Computed values

HSE gives InSb [P4/nmm, #129] a density of states within about 0.4 eV of the Fermi level of 0.257 states/eV per atom.
r²SCAN predicts that SrLiIn₂Sn [I4mm, #107] has a density of states within about 0.4 eV of the Fermi level of 0.187 states/eV per atom.
GGA-PBEsol gives TiPtSi₂ [Cmcm, #63] a density of states within about 0.4 eV of the Fermi level of 0.353 states/eV per atom and a highest zone-centre vibration of the computed cell of 494.7 cm⁻¹.
HSEsol predicts that OsN₂ [Pnnm, #58] has a density of states within about 0.4 eV of the Fermi level of 0.144 states/eV per atom.